formula	symmetry	system	method	remark	binding energy of interstitial S to the vacancy (positive if they attract, without zero-point energy) [eV]	binding energy of interstitial S to the vacancy (positive if they attract, with zero-point energy from r2SCAN) [eV]
Ti5Si3	P63/mcm	S trapped at a vacancy of Si, S next to 9 Ti and 2 Si	RPBE on rescaled r²SCAN geometries	not checked against measurements	1.52	1.53